Calculated properties

compound & space group & method & hole effective mass m$_h$* harmonically averaged over directions [m_0] & arithmetic mean of the Voigt and Reuss shear moduli [GPa] & E$_{VRH}$ [GPa] & maximum phonon frequency at Γ (simulation cell) [cm^-1] & ΔE$_{mix}$ vs. P63mc MgTe and P63mc MgS [meV/atom] & Voigt-Reuss-Hill Poisson ratio ν$_{VRH}$ \\
\hline
Mg$_6$STe$_5$ & P31m & GGA-PBEsol & 0.509 & 12.06 & 32.81 & 319.1 & 12.80 & 0.361 \\